Calculated properties

- aqueous [Pd(C2O4)(OH)(H2O)]⁻, square planar, singlet, ligand bound by 2 carboxyl O; ligand, in any protonation state: oxalate: ωB97M-V/SMD//B3LYP-D4 with no outer waters IAO charge on Pd 0.97 e, IAO partial charge summed over the oxalate ligand -1.50 e, OH2 ligand group charge from intrinsic atomic orbital analysis 0.16 e, q$_{IAO}$(OH ligand) -0.64 e, most positive IAO partial charge among the hydrogen atoms 0.445 e